Calculated properties

Calculations on the (10$\bar{1}$0) Au2 Cu3 In1 Sn6 surface (P$\bar{3}$m1, No. 164) (11.2 Å film) with r2SCAN+SOC yield a density of states within about 0.2 eV of the Fermi energy of 0.376 states/eV per atom.
With mBEEF, we obtain for Ga3 In3 P2 Sb4 (Cm, No. 8) a density of states within about 0.4 eV of the Fermi energy of 0.089 states/eV per atom.
With HSEsol, we obtain for the (10$\bar{1}$0) Ge2 Mn6 P1 surface (P$\bar{6}$2m, No. 189) (5.5 Å film) an E$_{vac}$ − E$_F$ of 4.26 eV.
With PET-OMat-S (machine-learned potential), we obtain for a neutral In$_{As}$ center (5-fold site) in As1 In3 Sb2 (Cm, No. 8) (24-atom cell, from the pure elements) an E$_f$ of 0.16 eV.
Calculations on Ga8 S2 Se5 Te1 (P1, No. 1) with r2SCAN+D3(BJ) yield an a-axis lattice constant of 3.757 angstrom, a b lattice parameter of 6.483 angstrom and a c-axis lattice parameter of 16.64 angstrom.
With HISS, we obtain for the (110) surface of BaSr3S4 (P4/mmm) (15.2 Å film) an ionisation energy of 5.28 eV.
Calculations on WPt6Cu5 (Cmmm) with OFR2 (remark: doubtful: it includes the strain energy of another functional's geometry) yield an E$_f$ of -0.19 eV/atom.
Calculations on Ge3 Hf1 Pd3 Sc2 (Amm2, No. 38) with r2SCAN+D3(BJ) yield a density of states within about 0.2 eV of the Fermi energy of 0.564 states/eV per atom.
Calculations on Ti6In2N (P4/mmm) with PET-OMAD-S (machine-learned potential) yield a G$_{VRH}$ of 50.08 GPa, an isotropic Young's modulus in the Voigt–Reuss–Hill (VRH) scheme of 132.3 GPa, a single-crystal elastic constant C11 of 183.5 GPa, a single-crystal elastic constant C12 of 107.1 GPa, a single-crystal elastic constant C13 of 96.26 GPa and a single-crystal elastic constant C33 of 152.9 GPa.
Calculations on Nb substituting for Hf in a sheet of HfSHBr (1 in 9) with HSE (remark: doubtful) yield an electron affinity χ of 4.81 eV.
With r²SCAN, we obtain for Bi1 In2 Li1 S1 Se1 (Imm2, No. 44) a volume of 28.7 Å³ per atom.
With MACE-MPA-0 (machine-learned potential), we obtain for an Ag$_{Pd}$ center (site 3 of 4) in In2 Ni1 Pd9 (P4/mmm, No. 123) (1 in 18) a substitution energy E$_{sub}$ of 0.29 eV.
With r²SCAN, we obtain for a neutral Va$_{Ti}$ center in Ba3 O9 Ti2 Zr1 (P$\bar{3}$m1, No. 164) (30-atom cell) an average outward displacement of the defect's nearest neighbors of 0.210 angstrom and a greatest distance moved by any host atom of 0.285 angstrom.
With r2SCAN+D3(BJ), we obtain for Ca1 La2 Zn3 (P4/mmm, No. 123) a volume of 25.2 Å³ per atom.
Calculations on Cu1 Sb1 Sr1 (P6$_3$/mmc, No. 194) with HSE yield a volume of 26.3 Å³ per atom.
With GGA-PBEsol, we obtain for Mg1 Pd4 Sn2 Y1 (R$\bar{3}$m, No. 166) a frequency of the lowest Γ-point optical mode (negative values denote imaginary frequencies) of 59.23 cm^-1.
Calculations on the (0 0 1) Cr1 In1 O3 surface (Pnma, No. 62) (5.2 Å film) with r²SCAN (remark: not the ground state) yield a max. atomic spin moment m$_s$ of 2.491 μ_B.
Calculations on a Bi$_{Te}$ center in Br1 Sb1 Te1 (C2/m, No. 12) (1 in 12) with vdW-DF yield a theoretical largest gap near E$_F$ of 0.734 eV and a theoretical HOMO-LUMO gap of 0.000 eV.
Calculations on an Al$_{In}$ center (site 1 of 2) in Ga1 In4 N6 Sc1 (P3, No. 143) (1 in 12) with r²SCAN yield a substitution energy E$_{sub}$ of -2.90 eV.
With TM, we obtain for Ca2ZnNSb (P4/mmm) a theoretical energy gap of 0.00 eV.
With mBEEF, we obtain for a neutral Va$_{Ru}$ center in Ir3 Ru3 V2 (P$\bar{6}$m2, No. 187) (24-atom cell) a density of states within about 0.4 eV of the Fermi energy of 0.897 states/eV per atom.
Calculations on a neutral Va$_{Ce}$ center in NaCl-type cerium mononitride (32-atom cell) with OFR2 (remark: doubtful: the cells may be in different spin or electronic states, so their differences needn't come from the stated change) yield a total spin moment m$_s$ of the cell of 6.831 μ_B.
With r²SCAN, we obtain for a neutral Va$_{Ag}$ center (site 3 of 4) in Ag2 Al1 (Cm, No. 8) (36-atom cell) an average outward displacement of the defect's nearest neighbors of -0.047 angstrom and a greatest distance moved by any host atom of 0.153 angstrom.
Calculations on Co9AgCu2 (C2/m) with OFR2 yield a density of states within about 0.4 eV of the Fermi energy of 1.083 states/eV per atom, a degree of spin polarisation around E$_F$ of -75.26 % and a max. atomic spin moment m$_s$ of 1.882 μ_B.